Simulation summary

1. V4Cr3Co [Pmmm, orthorhombic]: r²SCAN d ln μ/d ln V of the magnetic moment μ 5.29, bulk modulus 135 GPa
2. Ruddlesden-Popper Sr3Fe2O7: r2SCAN+U d ln μ/d ln V of the magnetic moment μ 0.19, bulk modulus 138 GPa
3. Y2Sc2CBi2 [I4/mmm, tetragonal]: r²SCAN d ln μ/d ln V of the magnetic moment μ 1.33, bulk modulus 74.5 GPa
4. MgFeIr2 [Fm-3m, cubic]: r²SCAN d ln μ/d ln V of the magnetic moment μ 0.35, bulk modulus 210 GPa
5. Ba3BiO6 [P2_1/c, monoclinic]: r²SCAN d ln μ/d ln V of the magnetic moment μ 0.21, bulk modulus 81.7 GPa
6. ScZr3Fe8 [R3m, rhombohedral]: r²SCAN d ln μ/d ln V of the magnetic moment μ 1.08, bulk modulus 133 GPa
7. La2MnScSe6 [P2_1/c, monoclinic]: r2SCAN+rVV10 d ln μ/d ln V of the magnetic moment μ 0.37, bulk modulus 64.1 GPa
8. BaRh(PO4)2 [C2/m, monoclinic]: r²SCAN d ln μ/d ln V of the magnetic moment μ 0.06, bulk modulus 63.5 GPa
9. Rh2VGa [I4/mmm, tetragonal]: r²SCAN d ln μ/d ln V of the magnetic moment μ 3.64, bulk modulus 227 GPa
10. Ti3Ni2In3 [P-62m, hexagonal]: r²SCAN d ln μ/d ln V of the magnetic moment μ 2.27, bulk modulus 123 GPa
11. Y6CoTe5 [C2/m, monoclinic]: r2SCAN+rVV10 d ln μ/d ln V of the magnetic moment μ 0.73, bulk modulus 54.5 GPa
12. Ca2CoZrO6 [P2_1/c, monoclinic]: r2SCAN+U d ln μ/d ln V of the magnetic moment μ 1.79, bulk modulus 179 GPa